Crystal; Symmetry; Theory; Result
PbAc2MgO6; P2_1/c; DFT-r2SCAN; "energy cost of O2 loss 2.23 eV per molecule; mass loss as O2 in the first decomposition step 2.0 %"
Tl2PtS2; Immm; DFT-HSE06; calculated minimum direct energy gap 0.66 eV